DFT results

LuMn2Sn2 [I4/mmm], on the lattice of LuMn2Ge2; PBEsol; density of states within about 0.2 eV of the Fermi energy: 0.513 states/eV per atom; spin polarization around the Fermi energy: -20.17 %; largest single-site spin moment (m_max): 1.906 Bohr magnetons